Calculated properties

Ge4P2BrCl, atomically thin sheet by HSE06 (remark: doubtful) => ionization potential (IP) 5.7 eV
Sb2SeTe2, atomically thin sheet, +0.5% uniaxial strain along the shortest lattice vector by HSE06@PBE (remark: doubtful) => ionization potential (IP) 5.5 eV
In2Sb2STe5, sheet by r2SCAN+D3(BJ) (remark: doubtful) => ionization potential (IP) 5.6 eV
InGaSSe, sheet by LDA (remark: doubtful) => ionization potential (IP) 6.6 eV